hexagonal ScLuO3 in P63cm
functional: r2SCAN
square root of the c-axis mean-square displacement (MSD) of Lu at 298 K: 0.069 Å
√⟨u_⊥c²⟩ of Lu at 298 K: 0.061 Å
square root of the c-axis mean-square displacement (MSD) of Sc at 298 K: 0.061 Å
√⟨u_⊥c²⟩ of Sc at 298 K: 0.063 Å
square root of the c-axis mean-square displacement (MSD) of O at 298 K: 0.073 Å
√⟨u_⊥c²⟩ of O at 298 K: 0.074 Å

orthorhombic SnCrAgSe2S2 in Imm2
functional: r2SCAN
Ag RMS displacement per axis at 0 K: 0.048 Å
Cr RMS displacement per axis at 0 K: 0.043 Å
Sn RMS displacement per axis at 0 K: 0.038 Å
Se RMS displacement per axis at 0 K: 0.041 Å
S RMS displacement per axis at 0 K: 0.050 Å

hexagonal PbTe in P63/mmc
functional: r2SCAN+rVV10 and r2SCAN
wavenumber of the most intense infrared band: 2 cm-1
IIR of the strongest band: 429 km/mol
total IR intensity: 818 km/mol
max. polar LO freq.: 122 cm-1
measured: PbTe (phase not stated): zone-centre LO phonon 114 cm⁻¹ (1.2 K)

cubic HfFe2Ge in Fm-3m
functional: r2SCAN
Fe RMS displacement per axis at 298 K: 0.057 Å
Hf RMS displacement per axis at 298 K: 0.051 Å
Ge RMS displacement per axis at 298 K: 0.060 Å